First-principles data

* cubic diamond (C), interstitial Si: DFT-r2SCAN (remark: this charge state isn't settled) d_min(Si–C), q = 0 1.67 Å